First-principles data

metal-insulator-metal structure with Ru(0001) electrodes and an amorphous HfO2 dielectric, Hf atom (bonded to 5 O at 2.02 to 2.11 Å and 1 Ru at 2.82 Å; 2.7 Å into the amorphous HfO2 from the electrode's outer plane) in a stack by LAK ΔSCF on r²SCAN geometries (remark: atoms' shifts narrowly missed their lab check; one small model of the interface; the stack has a lower, rebuilt form; the shift's zero is unsure by a few tenths of an eV; the frozen core made Hf's shifts 21% too large in test molecules) => core-level Hf 4f binding-energy shift (relative to the mean line 3 to 5.5 Å from the metal in the amorphous HfO2) -0.63 eV
free-standing (011) slab of polar orthorhombic (Pca21) ZrO2 with 8 cation layers, c-axis polarization, per 38 Å² cell: 1 extra Cl⁻ on the positive side, 1 extra H⁺ on the negative side by r²SCAN+rVV10 (remark: not checked against measurements; rough, as the bare film leaves this phase) => energy change from the bare film (per pair of charges put on the faces, taking up HCl, negative if favorable) -1.505 eV
tetragonal (P42/nmc) Hf0.5Zr0.5O2, clamped to the polar phase's (111) plane at +1% biaxial strain, in its own lowest orientation, one quasi-random Hf16Zr16O64 cell by r²SCAN+rVV10 (remark: this method missed its lab check) => energy relative to the polar Pca21 film 51.4 meV per formula unit
clean, distorted cubic TaN(100) surface, surface Ta atom (bonded to 5 N, and to O of the adsorbate; 0.7 Å below the adsorbate-free surface's top heavy atom; one of 2 alike) beside intact adsorbed acetylacetone (enol), areal coverage of 0.65 per square nanometer by r²SCAN ΔSCF on r²SCAN+rVV10 geometries (remark: its lab check passed, but had no case like this; the thin slab distorts; the surface is metastable, as it has a lower form; the slab is probably too thin, so it may be 0.4 eV off; its calibration, in a metal, may not carry over; at best metastable, as a reacted form is lower) => core-level Ta 4f7/2 binding energy (from the Fermi level, calibrated to one measured line) 24.12 eV
a-InGaZnO (In:Ga:Zn = 5:1:3) with one O atom replaced by Cl, O site originally coordinated by Ga (1.88 Å) and three In (2.16, 2.18 and 2.23 Å) by HSE06 (relaxed in HSE06) (remark: a learned potential made the glass; not checked against measurements; one site in one model) => transition level below conduction band (+1/-1) -0.88 eV
gaseous Ge(OH)(OiPr), name: hydroxo(isopropoxo)germanium by ωB97M-V without VV10//ωB97X-D3(BJ) (remark: not checked against measurements) => mean static electronic polarizability 11.7 Å³
gaseous B(SiCl3)Cl2, name: dichloro(trichlorosilyl)borane by ωB97M-V without VV10//ωB97X-D3(BJ) (remark: not checked against measurements) => mean static electronic polarizability 15.8 Å³
amorphous CaMgSi2O6, reaction Mg-O + H2O → Mg-OH + H-O of one molecule with one Mg-O bond, mean over 3 typical bonds by PBE0-D3(BJ) on r²SCAN+rVV10 geometries (remark: barely checked against measurements; a learned potential made the glass; probably about 0.2 eV too low, to judge by coupled cluster on molecules; the search is unsure in glasses with a metal; at some sites the attacked bond doesn't fully break) => transition-state energy (relative to the free gas and the empty glass) 0.85 eV
reaction CO* → C* + O* on Si-terminated C54-TiSi2(111) precovered with 13.2 Si per nm², 1.36 nm² of surface per periodic cell by r²SCAN+rVV10//rev-vdW-DF2 (remark: the same calculation in rev-vdW-DF2 missed its lab check on clean surfaces' barriers; the surface itself rearranges; the search may have missed a lower arrangement of the layer; the clean surface's value is doubtful) => energy of the transition state less that on the clean surface, both relative to the gas -0.42 eV
atomic O adsorbed on chlorinated α-Al2O3(0001), with 5.1 terminal Cl and 5.1 bridging OH per nm², coverage 0.73 per nm² by RPBE-D3//r²SCAN+rVV10 (remark: not checked against measurements; at best metastable, as a reacted form is lower in r2SCAN+rVV10; a bond of the surface opens) => adsorption energy (negative if bound) -1.69 eV, adsorption energy (against half a free O2 molecule) 1.21 eV
a-SiO2 with a surface OH coverage of 4.1 per nm², H2O adsorbed on a full inhibitor layer of benzotriazole (bound by benzotriazole + OH* → C6H4N3* + H2O; 2.1 per nm²), cell footprint 1.45 nm² by rev-vdW-DF2//r²SCAN+rVV10 (remark: r2SCAN+rVV10 missed its lab check on layers' densities and losses; one patch of a glass that a learned potential made; the slab has a lower form) => molecular adsorption energy (negative if bound) -0.64 eV
gaseous BH(NEt2), name: (diethylamido)hydridoboron by ωB97M-V//ωB97X-D3(BJ) (remark: the ion is at best metastable) => B 2p share of the extra electron's orbital in the relaxed anion 64 %, B 2s share of the extra electron's orbital in the relaxed anion 23 %, share of the extra electron's orbital in the relaxed anion that lies outside the free atoms' occupied shells 6 %, root-mean-square radius of the extra electron's orbital in the relaxed anion 1.9 Å